Computed values

formula & case & method & remark & oxygen 1s ionisation energy referred to the adsorbate-free surface's vacuum level after calibration against a single measured line [eV] & O 1s relative binding energy (substrate line set to zero) [eV] \\
\hline
hydroxylated α-quartz SiO2(0001) (9.7 geminal OH/nm²) & surface O atom (bonded to H and Si, and to Hf of the adsorbate; donating an H bond to O; 0.2 Å above the adsorbate-free surface's top heavy atom) beside intact adsorbed HfI4, surface coverage 0.70 nm⁻² & HSE06 ΔSCF on r²SCAN+rVV10 geometries & its lab check passed, but had no case like this & 538.82 & 0.84 \\